compound; space group; case; functional; E_strained − E_unstrained [meV per atom]; average in-plane stress (σxx + σyy)/2 (tensile > 0) [GPa]
LaYRu6Si4; Pmmm; -1% biaxial strain in the (010) plane; PET-OMat-S (machine-learned potential); 2.698; -2.794
CaO6SrTi2; I-42m; -4.5% biaxial strain in the (001) plane, other dimensions held; PET-OMat-S (machine-learned potential); 62.01; -20.68
Pb2S6Ti; P-3m1; +0.75% biaxial strain in the (0001) plane; PBE+D3(BJ); 0.931; 0.913
ordered SnS1.5Se0.5; P3m1; -1% biaxial strain in the (0001) plane; SevenNet-0+D3(BJ) (machine-learned potential); 1.757; -1.256